Simulation summary

[HSE06] trigonal lithium niobate, (0001) in-plane biaxial strain of -1.5%: theoretical bandgap = 4.88 eV [experiment: unstrained LiNbO3 (R3c): optical gap = 3.81 eV (powder, direct allowed Tauc fit, UV-Visible Tauc plot)]
[HSEsol] Ga2PSb in P-4m2: theoretical bandgap = 0.59 eV
[PBEsol] Ag5AuIn2 in C222, +0.8% uniaxial strain along [010]: theoretical bandgap = 0.00 eV
[PBEsol] trigonal InGa2As2Sb in P3m1, +1.2% uniaxial strain parallel to [1-100]: theoretical bandgap = 0.00 eV
[PBE] 1T-hafnium diselenide in P-3m1: theoretical bandgap = 0.23 eV [experiment: band gap = 1.13 eV (n-type)]
[HSE06@PBE] SnSi3C4 in Amm2, +1.6% uniaxial strain along [100]: theoretical bandgap = 1.85 eV
[LDA] rhombohedral InBNSb in R3m: theoretical bandgap = 0.00 eV
[PBEsol] CrNb2CN2 in Immm, +3.6% biaxial strain in the (001) plane, other dimensions held: theoretical bandgap = 0.00 eV
[PBE+U] monoclinic copper pyrovanadate in C2/m: theoretical bandgap = 1.85 eV [experiment: Cu2V2O7 (phase not stated): band gap = 2.2 eV (sonication-assisted sol-gel sample)]
[HSE06@PBE] tetragonal HfZr3O8 in P-4m2: theoretical bandgap = 6.14 eV
[HSE06@PBE] NaSr2O6Br in Fm-3m: theoretical bandgap = 2.87 eV
[r2SCAN0] cubic perovskite BTO: theoretical bandgap = 4.20 eV [experiment: band gap = 3.41 eV (thermal gap from high-temperature equilibrium conductivity (above 600 C), conductivity minimum vs PO2)]
[HSE06@PBE] Si5GeN8 in Pm, +3% biaxial strain in the (001) plane: theoretical bandgap = 4.89 eV
[PBE] Li4Br3Cl in Pm-3m, +1.12% shear strain between [001] and [110]: theoretical bandgap = 5.15 eV
[HSE06@PBE] orthorhombic Ca3CdO4 in Cmmm, -1% uniaxial strain parallel to [100]: theoretical bandgap = 4.27 eV
[PBEsol] orthorhombic GeSi3C4 in Amm2, at the lattice parameters of SnSi3C4: theoretical bandgap = 1.31 eV
[GW (G0W0 from PBE)] cubic copper(I) oxide in Pn-3m, at 6 gigapascals: theoretical bandgap = 1.12 eV [experiment: Cu2O (cuprite, Pn-3m) at ambient pressure: band gap = 2.2 eV]
[HSE06] monoclinic HfTi3O8 in C2/m: theoretical bandgap = 3.41 eV
[HSE06@PBE] orthorhombic Pt3HgO6 in Cmmm: theoretical bandgap = 0.98 eV
[PBEsol] KNbO3 in Pm-3m, +2.25% biaxial strain in the (001) plane, other dimensions held: theoretical bandgap = 1.41 eV
[GW (G0W0 from PBE)] trigonal PtAsF in P3m1, at 2 gigapascals: theoretical bandgap = 0.79 eV
[PW91] fluorite-type CoSi2 in Fm-3m, at 12 GPa: theoretical bandgap = 0.00 eV
[PBE] orthorhombic bismuth indate in Pnma, (001) in-plane biaxial strain of +1%: theoretical bandgap = 2.31 eV
[AM05] hexagonal Ni4GeSi in P-6m2, at 2.5 gigapascals: theoretical bandgap = 0.00 eV